First-principles data

[ωB97X-D3(BJ)] product complex of the gas-phase ligand exchange WO2Cl2 + Al(N(CH3)2)3 → WO2(N(CH3)2)Cl + Al(N(CH3)2)2Cl, singlet state: d(Al–Cl) for the bond formed by the reaction = 2.12 Å, Mayer bond order of the Al–Cl bond formed in the reaction = 1.13
[ωB97X-D3(BJ)] transition state of the gas-phase ligand exchange Ti(CH3)CpCl2 + Al(CH3)3 → Ti(CH3)2CpCl + Al(CH3)2Cl, step 1 of 2 along the singlet reaction coordinate: d(Al–Cl) for the bond formed by the reaction = 2.38 Å, Mayer bond order of the Al–Cl bond formed in the reaction = 0.42